HfS2 (P-3m1) with 2.08% Cl substitution for S (6.2×10²⁰ cm⁻³), layered crystal in bulk form, neutral dopant superlattice, r2SCAN+rVV10 cell parameters of the undoped host, SOC excluded by HSE06 on r²SCAN+rVV10 geometries (remark: this method missed its lab check) -> c-axis optical effective mass of the undoped host at the same electron density in the rigid-band approximation 3.99 m_e, conductivity effective mass perpendicular to c (pristine host, rigid-band model, same electron density) 0.468 m_e
GaAlAs2 (P-4m2) with a substitutional Zn concentration of 6.8×10²⁰/cm³ (6.25% of Al lattice sites), ordered alloy, neutral dopants in a periodic supercell, undoped r2SCAN lattice parameters, without SOC by TASK on r²SCAN geometries (remark: the same calculation in HSE06 missed its lab check) -> rigid-band c-axis hole optical mass of the dopant-free host at the same carrier concentration 0.475 m_e, rigid-band in-plane (⊥ c) optical effective mass of the undoped host at the same hole density 0.480 m_e
SnO2 (P42/mnm) with I on 1.04% of the O sites (5.7×10²⁰ cm⁻³), periodic array of neutral dopants, at the undoped r2SCAN lattice, site symmetry m, no spin-orbit coupling by r²SCAN (remark: the same calculation in HSE06 missed its lab check; another form is close in energy, and other methods may prefer it) -> c-axis optical effective mass of the undoped host at the same electron density in the rigid-band approximation 0.303 m_e, conductivity effective mass perpendicular to c (pristine host, rigid-band model, same electron density) 0.369 m_e
V-substituted ZnO (P63mc, Zn-site dopant fraction 6.25%, dopant concentration 2.6×10²¹ cm⁻³), neutral dopants in a periodic supercell, undoped r2SCAN lattice parameters, without SOC by r²SCAN (remark: the same calculation in HSE06 missed its lab check) -> c-axis optical effective mass of the undoped host at the same electron density in the rigid-band approximation 0.570 m_e, conductivity effective mass perpendicular to c (pristine host, rigid-band model, same electron density) 0.592 m_e
γ-InSe (R3m) with Cd on 3.12% of the In sites (5.3×10²⁰ cm⁻³), bulk layered crystal, periodic array of neutral dopants, site beside 3 Se and 1 In (in its layer's lower half, along z), at the undoped r2SCAN+rVV10 lattice, site symmetry 3m, no spin-orbit coupling by TASK on r²SCAN+rVV10 geometries (remark: the same calculation in HSE06 missed its lab check; another form is close in energy, and other methods may prefer it) -> rigid-band c-axis hole optical mass of the dopant-free host at the same carrier concentration 0.273 m_e, rigid-band in-plane (⊥ c) optical effective mass of the undoped host at the same hole density 1.32 m_e
Ti-doped InGaZnO4 (R3m, 25% of Zn sites substituted, 3.1×10²¹ cm⁻³), Ga and Zn on separate crystal planes, periodically arranged neutral dopants, cell fixed to the undoped r2SCAN one, site point group m, spin-orbit interaction omitted by r²SCAN (remark: the same calculation in HSE06 missed its lab check; another form is close in energy, and other methods may prefer it) -> c-axis optical effective mass of the undoped host at the same electron density in the rigid-band approximation 1.01 m_e, conductivity effective mass perpendicular to c (pristine host, rigid-band model, same electron density) 0.561 m_e
R3m γ-InSe with 3.12% Zn_In (Zn concentration 5.3×10²⁰ cm⁻³), layered bulk, q = 0 dopants in a periodic supercell, site adjacent to 3 Se and 1 In on the −z side of its layer, cell fixed at the host r2SCAN+rVV10 lattice, dopant site 3m, spin-orbit coupling not included by LAK on r²SCAN+rVV10 geometries (remark: the same calculation in HSE06 missed its lab check; another form is close in energy, and other methods may prefer it) -> rigid-band c-axis hole optical mass of the dopant-free host at the same carrier concentration 0.254 m_e, rigid-band in-plane (⊥ c) optical effective mass of the undoped host at the same hole density 1.41 m_e
Br-doped 2H-WSe2 (P63/mmc) with 2.08% of Se sites substituted (6.7×10²⁰ cm⁻³), layered crystal in bulk form, neutral dopant superlattice, r2SCAN+rVV10 cell parameters of the undoped host, SOC excluded by r²SCAN on r²SCAN+rVV10 geometries (remark: the same calculation in HSE06 missed its lab check) -> c-axis optical effective mass of the undoped host at the same electron density in the rigid-band approximation 0.534 m_e, conductivity effective mass perpendicular to c (pristine host, rigid-band model, same electron density) 0.593 m_e